At the r2SCAN level, interstitial boron at the coincidence boundary between RuAl(110) and the Si-terminated (111) surface of 3C-SiC (most stable site, solute coverage 1 atom per 1.64 nm², 13:20 coincidence cell, 16.1° rotation, SiC strained 0.8% and -1.3%) (remark: an idealized interface, with no sites tried inside the SiC; the host has moments that may be an artifact) shows a shortest B-C distance from the solute of 1.61 Å, a shortest B-Ru distance from the solute of 2.05 Å, a shortest B-Si distance from the solute of 2.06 Å, a Bader charge on the B solute atom of -0.06 e and a Voronoi volume of the B solute of 8.9 Å³.